Simulation summary

We ran revTPSS on Al$_4$Cu$_2$Rh$_3$ (I4/mmm, tetragonal) and found that its energy of formation is -0.79 eV/atom.